DFT results

With r2SCAN, we obtain for MgZnBiSbN4 [Pc] (remark: doubtful) a hole eff. mass (directional harmonic avg.) of 0.972 m_0.

Calculations on Pb substituting for Ga (14-fold site) in YRuGa3 [Pm-3m] (1 in 18) with PBEsol yield a near-Fermi-level density of states (DOS, window half-width ≈ 0.4 eV) of 0.392 states/eV per atom.

With SOGGA, we obtain for Rh6CuAl5 [Cmmm] (remark: doubtful: it includes the strain energy of another functional's geometry) a formation energy from the elements of -0.93 eV/atom.

Calculations on a nanosheet of rhombohedral Tl2ZrBr6 [R-3, No. 148] (layer count 3) with r²SCAN+rVV10 yield a calculated band-gap energy of 2.95 eV.